Ag₃Cu₃Sn₂ [Pm, No. 6], +1% uniaxial strain along [001]; DFT-PBE; maximum distance from Ag to its first-shell neighbors 3.113 Å; avg. transverse strain ε_T -0.352 %
ε-Ag₃Sn [Pmmn, No. 59], +0.8% biaxial strain in the (001) plane; DFT-PBEsol; maximum distance from Ag to its first-shell neighbors 2.999 Å
Ag3In2Sn [P4/mmm], +2.25% uniaxial strain along [100]; DFT (r2SCAN) (remark: doubtful); maximum distance from Ag to its first-shell neighbors 3.185 Å
LiAg₃O₂ [Ibam, No. 72], +1.5% biaxial strain in the (001) plane; DFT-PBEsol; maximum distance from Ag to its first-shell neighbors 2.119 Å; ε_zz (z normal to the (001) plane) -1.000 %
AgCuO4 [Amm2], at 2.5 GPa; DFT-PBEsol; maximum distance from Ag to its first-shell neighbors 2.213 Å; volumetric change -3.335 %
Ag11CuSn4 [Fmm2], -3% biaxial strain in the (010) plane; DFT (r2SCAN); maximum distance from Ag to its first-shell neighbors 3.169 Å; ε_zz (z normal to the (010) plane) 3.998 %
CoAgGe₂ [Pmn2₁, No. 31], at 4.5 GPa; DFT-PBEsol; maximum distance from Ag to its first-shell neighbors 2.809 Å; volumetric change -3.331 %
AgCu₂Sn [Pmm2, No. 25], -2.25% uniaxial strain along [001]; DFT-PBEsol; maximum distance from Ag to its first-shell neighbors 2.946 Å; avg. transverse strain ε_T 0.841 %